DFT results

ordered Al0.5Ga0.5F3 in R-3; GGA-PBEsol (remark: doubtful); linear expansion coefficient α_∥c at 300 K 1.266 10⁻⁶/K
WC-type TaC; GGA-PBE; calculated band gap E_g 0.00 eV